Simulation summary

According to r²SCAN, CaPdAs2O6 (R3) has a conduction-band effective mass of 1.13 mₑ.
According to PBEsol, Cs4TlI5 (I4) (remark: doubtful) has a conduction-band effective mass of 0.61 mₑ.
At the rMS-RPBEl level, Ag2ZnSiSTe3 (Cm) shows a conduction-band effective mass of 0.10 mₑ.
According to r²SCAN, BaSrMgAs2 (Cmc21) has a conduction-band effective mass of 0.36 mₑ.
At the PBEsol level, Cs3KGaI5 (P1) (remark: doubtful) shows a conduction-band effective mass of 0.74 mₑ.
According to r²SCAN, Mg3Zn5S7Se (P3m1) has a conduction-band effective mass of 0.22 mₑ.
At the r²SCAN level, In2AlPSb2 (Cm) shows a conduction-band effective mass of 0.06 mₑ.
At the PBEsol+SOC level, RbY2AgS4 (P-6m2) shows a conduction-band effective mass of 0.68 mₑ.